DFT results

Ag4Au2In in Cm by optB86b-vdW (remark: doubtful: it includes the strain energy of another functional's geometry) -> mixing energy relative to Ag6In and Au6In in the C2/m structure -43.98 meV per atom